Calculated properties

When a S_{O} center in wurtzite ZnO (P63mc, #186) (charge state +1, total spin 1/2, approximate point group C1) is calculated with PBEsol on HSE06 geometries (remark: this charge is never the stable one; not fully relaxed; probably depends on the cell's size; sensitive to the k-mesh), the total spin population on the O atoms is 0.69 electrons, the total spin population on the S atoms is 0.09 electrons and the total spin population on the Zn atoms is 0.22 electrons.
When a W_{Ti} center in rutile (TiO2) (0 charge state, spin-1, near-Cs symmetry) is calculated with PBEsol on HSE06 geometries, the total spin population on the O atoms is 0.17 electrons, the total spin population on the Ti atoms is 1.42 electrons and the total spin population on the W atoms is 0.41 electrons.